Simulation summary

PBEsol run on Cd4SeS3 (Amm2) finished: B0 = 59 GPa
HSE12 run on O7 Sc2 Zr2(010) (C2/m, No. 12), slab thickness = 4.4 Å finished: calculated electronic band gap = 5.50 eV
HSE06 run on ordered AlP0.4As0.2Sb0.4(100) (Imm2, No. 44), slab thickness = 8.2 Å finished: calculated smallest direct gap = 1.759 eV
r²SCAN run on Mo5 Nb1 W2 (I4/mmm, No. 139), neutral Mo-on-W antisite, calculated in a cell of 32 atoms finished: mean radial displacement of the defect's first coordination shell (positive outward) = -0.002 angstrom, displacement d_max of the most displaced host atom = 0.002 angstrom
r²SCAN run on chalcopyrite ZnGeAs2 (I-42d), Ag substituting for Ge, 1 in 8 finished: calculated E_LUMO − E_HOMO = 0.000 eV, calculated largest Eg near the Fermi energy = 0.213 eV; vs expt.: undoped ZnGeAs2 (chalcopyrite, I-42d): band gap = 1.15 eV (300 K)
r²SCAN run on Ga2 Ni5 Si1 (I4/mmm, No. 139), neutral missing Si atom, calculated in a cell of 32 atoms finished: mean radial displacement of the defect's first coordination shell (positive outward) = 0.013 angstrom, displacement d_max of the most displaced host atom = 0.098 angstrom
vdW-DF-C09 run on zirconium carbosulfide MAX phase, neutral missing S atom, calculated in a cell of 32 atoms (remark: doubtful: the average over energy may be far from the value at the Fermi level itself, and can even change the other way) finished: DOS near EF (about ±0.4 eV) = 0.285 states/eV per atom
r²SCAN run on As2 Mg1 Zr2 (P4/mbm, No. 127) finished: a-axis lattice constant = 7.342 angstrom, unit-cell edge length c = 3.606 angstrom, calculated density = 6.091 g/cm³, mean nearest-neighbour (NN) spacing = 2.789 angstrom, shortest nearest-neighbor distance = 2.787 angstrom